First-principles data

- SrTiSn3 (space group P63/mmc), (11-20) surface, 6.9 Å film: HISS electron work function 4.27 eV
- ZrPdIn2 (space group P4/mmm), (110) surface, thickness t = 4.5 Å: PBEsol electron work function 4.24 eV
- Sr3PtGa3Ge2 (space group P-62m), (10-10) surface, 18.6 Å film: HSE06 electron work function 2.78 eV
- PuOs2Si2 (space group I4/mmm), (100) surface, thickness t = 4.1 Å: PBEsol+SOC electron work function 4.44 eV
- HfZrAg (space group P4/mmm), (110) surface, 4.5 Å film: r2SCAN+SOC electron work function 3.93 eV
- IrNiCu2 (space group P4mm), (110) surface, thickness t = 3.7 Å: PBEsol electron work function 5.11 eV
- La5AgZn4 (space group P4/mmm), (110) surface, thickness t = 7.9 Å: PBEsol (remark: doubtful: the cells may differ in a second way, such as a distortion that only some of them made, so their differences needn't come from the stated change) electron work function 3.18 eV
- CoNi3Al3 (space group Imm2), (100) surface, thickness t = 4.0 Å: r2SCAN+rVV10 electron work function 4.34 eV
- Pt8Ga (space group I4/mmm), (110) surface, 11.7 Å film: HSE06 electron work function 5.53 eV
- SrMnPdAs2 (space group I-4m2), (100) surface, thickness t = 8.3 Å: HSEsol (remark: doubtful: this k-mesh is coarse for a metal) electron work function 4.06 eV
- VSn2Se6 (space group R-3), atomically thin sheet, 1 monolayer: r2SCAN (remark: not the ground state; doubtful) electron work function 5.95 eV
- Pd2AuSn4 (space group C2/m), (110) surface, thickness t = 11.2 Å: vdW-DF-cx electron work function 4.29 eV
- MgV2Se4 (space group C2/m), (010) surface, thickness t = 5.1 Å: PBEsol electron work function 4.75 eV
- MoPt3Cu2 (space group P4/mmm), (101) surface, 10.7 Å film: HISS electron work function 5.12 eV
- ordered W0.5Mo0.5Pd2 (space group P4/mmm), (110) surface, thickness t = 7.7 Å: HSE06 electron work function 4.47 eV
- Pt5Cu (space group P4/mmm), (110) surface, thickness t = 7.8 Å: r2SCAN+SOC electron work function 5.51 eV